We ran r²SCAN on Sc impurity at the hcp Ru (10-12)[1-210] symmetric tilt GB (1.46 solute atoms per nm²) (remark: this method missed its lab check) and found that its segregation energy at the most stable site, relative to the most stable site in bulk Ru (negative = bound) is -0.85 eV.